First-principles data

ordered MgLaAgSi0.5Ge1.5 in C2, #5
functional: DFT (PBEsol)
formation energy: -0.55 eV/atom

Sr2CN2Cl2 in C2/m, #12
functional: r2SCAN meta-GGA
formation energy: -1.85 eV/atom

Li-Ti-Pt-In compound LiTiPtIn in F-43m, #216
functional: MS-B86bl
formation energy: -0.72 eV/atom

Ti2PdZn in I4/mmm
functional: vdW-DF3-opt1
formation energy: -0.38 eV/atom

Cs2PbBr2ClI in I4mm, #107
functional: DFT (PBEsol)
formation energy: -1.53 eV/atom

scandium gallium nitride Sc3GaN in Pm-3m, #221
functional: SCAN
formation energy: -1.30 eV/atom

ordered Cd0.75Hg0.25Se0.5Te0.5 in P3m1, #156
functional: rev-vdW-DF2
formation energy: -0.37 eV/atom

barium calcium cadmium arsenide BaCaCdAs2 in Cmc21, #36
functional: mBEEF
remark: doubtful: it includes the strain energy of another functional's geometry
formation energy: -1.12 eV/atom

Ba2BiSbO2Te3 in Cm, #8
functional: r2SCAN meta-GGA
formation energy: -1.55 eV/atom

Nb-Rh-Cu compound NbRh2Cu in Fm-3m, #225
functional: DFT (PBEsol)
formation energy: -0.36 eV/atom

Ba2Rh2Ga in R-3m
functional: r2SCAN+SOC
formation energy: -0.48 eV/atom

scandium zirconium magnesium nitride ScZr2MgN in P4/mmm, #123
functional: HSE06 hybrid DFT
formation energy: -0.82 eV/atom

Ge3Si7 in I-4m2
functional: r2SCAN meta-GGA
formation energy: 0.01 eV/atom

strontium iron rhodium phosphide SrFeRhP2 in I-4m2, #119
functional: MACE-MPA-0 (machine-learned potential)
formation energy: -0.87 eV/atom

NbWSe2Te2 in P-6m2
functional: HSE06 hybrid DFT
remark: doubtful: it includes the strain energy of another functional's geometry
formation energy: -0.51 eV/atom

Ti6PdPt in Pm-3
functional: PET-OMat-S (machine-learned potential)
formation energy: -0.51 eV/atom

B7N4P3 in I-4m2, #119
functional: r2SCAN meta-GGA
formation energy: -0.51 eV/atom

LaCoBN in P4/nmm, #129
functional: DFT-LDA
formation energy: -1.15 eV/atom

Ir4S3OCl4 in P3m1, #156
functional: rVV10
formation energy: -0.48 eV/atom

Ga5P2Sb3 in R3m
functional: r2SCAN meta-GGA
formation energy: -0.26 eV/atom

CaCo2SiPb in I4mm, #107
functional: MACE-MPA-0 (machine-learned potential)
formation energy: -0.21 eV/atom

SbSeBr in P63mc, #186
functional: r2SCAN+D3(BJ)
formation energy: -0.55 eV/atom

BaAgSn in P4/nmm
functional: r2SCAN meta-GGA
formation energy: -0.51 eV/atom

Ba5CaGa2O2 in I4/mmm
functional: DFT (PBEsol)
formation energy: -1.22 eV/atom